Calculated properties

Calculations on an ordered monolayer of the carboxylic acid C13H10O2 (R-COOH → RCOO* + ½ H2, R = biphenyl-4-yl) on bare Ni(111) (3.21 molecules per nm², 1 per cell) with rev-vdW-DF2 (remark: not checked against measurements; uncertain by about 0.2 μB) yield a FM slab spin moment difference, coated minus uncoated of 0.1 μB per molecule.
With r²SCAN+rVV10, we obtain for the reaction Zr(HCOO)2* + 2 F* → Zr vacancy + ZrF2(HCOO)2(g) at a top Zr atom (originally bonded to 6 F; already out on the surface, 6.4 Å from its lattice site) on fluorinated (-111)-oriented slab of monoclinic ZrO2 with 18.0 × 10¹⁴ fluorine atoms per cm² (rebuilt surface geometry, in-plane cell area 1.33 nm²) (remark: not checked against measurements; includes a rearrangement of the surface; the surface has many rebuilt forms, and lower ones may exist; the surface is metastable, as it has a lower form) a desorption energy of the volatile etch product of 3.72 eV.
With r²SCAN on r²SCAN+rVV10 geometries, we obtain for a surface Rh atom (bonded to 9 Rh, and to C and 2 Co of the adsorbate; 0.1 Å above the adsorbate-free surface's top heavy atom) beside intact adsorbed dicobalt hexacarbonyl tert-butylacetylene on clean (111) surface of rhodium (at a coverage of 1.01/nm²) (remark: partly dissociated, with a bond stretched by over 18%; at best metastable, as a reacted form is lower) a ground-state Bader charge of Rh of -0.02 e and a final-state Bader charge of Rh, including the core-hole charge of -0.14 e.
Calculations on Os on Ga's site in wurtzite GaN (P63mc) (charge +3, spin 1, about C3v symmetry, nucleus: Os with 4 N at 1.86 to 1.88 Å, part of the defect and with the most spin) with HSE06 hybrid DFT yield a net unpaired spin inside the atomic Voronoi polyhedron of 1.108 electrons, a spin-up minus spin-down s occupation in the atom's PAW sphere of 0.070 electrons, a Np↑ − Np↓ in the atom's PAW sphere of 0.003 electrons, a d-projected spin magnetization within the atom's PAW sphere of 1.120 electrons and a Nf↑ − Nf↓ in the atom's PAW sphere of -0.011 electrons.